Computed values

We ran HISS on SrTa2O6 (Pbam) and found that its highest zone-centre vibration of the computed cell is 910.3 cm⁻¹.
We ran HSE06 on Fr2MgZnI6 (P-3m1) and found that its highest zone-centre vibration of the computed cell is 226.7 cm⁻¹ and its energy of mixing from FrMgI3 and FrZnI3 in the P63/mmc structure is -0.084 meV/atom.
We ran rVV10 on As1 Sb1 Se2 Te1 (Cm) and found that its highest zone-centre vibration of the computed cell is 211.7 cm⁻¹ and its energy of mixing from SbAsTe3 and SbAsSe3 in the C2/m structure is -4.630 meV/atom.
We ran PET-MAD-S 1.6 (machine-learned potential) on Bi1 Cd1 Li2 Mg1 Sb1 (Pmm2) and found that its highest zone-centre vibration of the computed cell is 311.5 cm⁻¹ and its energy of mixing from Li2MgCdBi2 and Li2MgCdSb2 in the P-4m2 structure is 0.388 meV/atom.
When MgIn2SiO6 (R-3) is calculated with HSE06, the highest zone-centre vibration of the computed cell is 750.5 cm⁻¹.
We ran r²SCAN+D3(BJ) on AlSF (P3m1) and found that its highest zone-centre vibration of the computed cell is 824.0 cm⁻¹.
We ran PET-OMat-S (machine-learned potential) on ordered Sn<sub>0.375</sub>Ge<sub>0.625</sub> (I-42m) and found that its highest zone-centre vibration of the computed cell is 167.3 cm⁻¹.
When O1 S2 Sb2 (Cmc2<sub>1</sub>) is calculated with MACE-MPA-0+D3(BJ) (machine-learned potential), the highest zone-centre vibration of the computed cell is 505.0 cm⁻¹.
We ran AM05 on Sr4Bi2O (I4/mmm) and found that its highest zone-centre vibration of the computed cell is 271.2 cm⁻¹.
When Ba4 I4 S1 Se3 (C2) is calculated with HSE06, the highest zone-centre vibration of the computed cell is 394.8 cm⁻¹ and the energy of mixing from BaSI and BaSeI in the C2/m structure is 4.550 meV/atom.
We ran PET-OMat-S (machine-learned potential) on Fe1 Nb1 O6 Pb2 (Fm-3m) (remark: not the ground state) and found that its highest zone-centre vibration of the computed cell is 857.5 cm⁻¹.
We ran PBEsol+U on Cd1 Mn1 Te2 (P-4m2) and found that its highest zone-centre vibration of the computed cell is 186.3 cm⁻¹ and its largest spin moment on one atom is 4.562 μB.
We ran HSE06 on Ag1 La1 O8 W2 (I-4) and found that its highest zone-centre vibration of the computed cell is 952.2 cm⁻¹.
When Ca3 Se1 Si3 (Cmmm) is calculated with r2SCAN, the highest zone-centre vibration of the computed cell is 644.1 cm⁻¹.
We ran r2SCAN on Rb2PdSe2 (Immm) and found that its highest zone-centre vibration of the computed cell is 228.8 cm⁻¹.
When Ca1 F4 Pb1 (P4/mmm) is calculated with LDA, the highest zone-centre vibration of the computed cell is 378.5 cm⁻¹ and the energy of mixing from CaF2 and PbF2 in the Fm-3m structure is 20.57 meV/atom.
We ran PBEsol on Br3 Ca1 Cl1 In1 Tl1 (Cm) and found that its highest zone-centre vibration of the computed cell is 231.3 cm⁻¹ and its energy of mixing from CaTlInBr4 and CaTlInCl4 in the Cm structure is 5.506 meV/atom.
We ran HSE06 on Ba3 O6 W1 (R-3) and found that its highest zone-centre vibration of the computed cell is 785.9 cm⁻¹.
We ran r2SCAN on Cd1 Li1 Na1 S3 Se1 Sn1 (P1) and found that its highest zone-centre vibration of the computed cell is 339.4 cm⁻¹ and its energy of mixing from Li2CdSnS3Se and Na2CdSnS3Se in the Cm structure is 9.796 meV/atom.
When In1 Se1 (C2/m) is calculated with HSE06+D3(BJ), the highest zone-centre vibration of the computed cell is 238.7 cm⁻¹.
We ran r2SCAN on Ca6 S1 Se4 (C2) and found that its highest zone-centre vibration of the computed cell is 250.2 cm⁻¹ and its energy of mixing from Ca6S5 and Ca6Se5 in the C2/m structure is 4.607 meV/atom.
When Ga1 La1 Te2 (Pmc2<sub>1</sub>) is calculated with HSE06, the highest zone-centre vibration of the computed cell is 189.0 cm⁻¹.
When Cl4 Cs1 F2 K1 Mn1 (I-4m2) is calculated with PBEsol+U, the highest zone-centre vibration of the computed cell is 616.4 cm⁻¹ and the largest spin moment on one atom is 3.153 μB.
When Fe1 Ru2 Ta1 (P4/mmm) is calculated with PET-OMat-S (machine-learned potential), the highest zone-centre vibration of the computed cell is 238.8 cm⁻¹.
We ran HSE06 on Hg2 Mg3 S4 Se2 Zn1 (Pm) and found that its highest zone-centre vibration of the computed cell is 343.0 cm⁻¹ and its energy of mixing from HgZn2S2Se and HgMg2S2Se in the R3m structure is 3.577 meV/atom.
We ran PBE0 on Ag2 Li1 Nb1 S1 Se3 (Cm) and found that its highest zone-centre vibration of the computed cell is 430.5 cm⁻¹ and its energy of mixing from LiAg2NbSe4 and LiAg2NbS4 in the P-42m structure is -1.597 meV/atom.
When Br1 C4 I1 K2 N4 (C2/m) is calculated with AM05, the highest zone-centre vibration of the computed cell is 2110 cm⁻¹.
We ran MACE-MPA-0 (machine-learned potential) on P2 Se1 Te1 Zr2 (Imm2) and found that its highest zone-centre vibration of the computed cell is 326.2 cm⁻¹.
We ran HSE06 on Zn2SnGeP4 (I-4) and found that its highest zone-centre vibration of the computed cell is 380.8 cm⁻¹.
When Al2 As5 In4 N1 (Pm) is calculated with PET-OMat-S (machine-learned potential), the highest zone-centre vibration of the computed cell is 457.4 cm⁻¹.
We ran Hartree-Fock+SOC on Be1 Cd3 Te4 (P-43m) and found that its highest zone-centre vibration of the computed cell is 343.8 cm⁻¹.
We ran HSE06+D3(BJ) on Ga2 In2 Se5 Te1 (Cm) and found that its highest zone-centre vibration of the computed cell is 287.4 cm⁻¹ and its energy of mixing from InGaSe3 and InGaTe3 in the Cmc21 structure is 3.368 meV/atom.